DFT results

Within hybrid DFT (HSE06), CoPtNi2Al2 [P4mm] is found to have a calculated energy gap of 0.00 eV.
tetragonal ordered Hg₀.₅Zn₀.₅Te (110) [I4̄2d] (slab thickness = 13.4 Å) was studied in r2SCAN+rVV10, where its calculated energy gap equals 1.23 eV.
Within SCAN+rVV10, Mg2Pd2In3 [C2/m] is found to have a calculated energy gap of 0.00 eV.
Within hybrid DFT (HSE06), orthorhombic MoV₃ (100) [Immm] (slab thickness = 9.0 Å) is found to have a calculated energy gap of 0.00 eV.